DFT results

Within HSE06, Ge on Si's site next to N on Si's site in diamond cubic Si (Fd-3m) (charge 0, spin 1/2, about C3v symmetry, nucleus: Si with 3 Si at 2.34 to 2.35 Å and 1 Ge at 2.37 Å, 2.37 Å from the atom with the most spin, mean of 3 alike) (remark: sensitive to the k-mesh) is found to have an atomic spin population (Voronoi partitioning) of 0.037 electrons, a s contribution to the site's PAW-sphere spin magnetisation of -0.001 electrons, a Np↑ − Np↓ in the atom's PAW sphere of 0.004 electrons and a d-orbital spin population in the atom's PAW sphere of 0.005 electrons.